compound  symmetry  system  method  calculated electronic band gap [eV]
EuF3  P63/m  -  N12  0.00
Ru2NiAl  P4/mmm  -  HSE06  0.00
Mo$_3$CrAl$_2$C$_2$  P3m1  shear strain of +2.25% between the [1$\bar{1}$00] and [11$\bar{2}$0] directions  PBEsol  0.00
Ba$_2$MnP$_2$O$_8$  C2/m  (001) plane strained biaxially by +0.8%  HSE06  3.61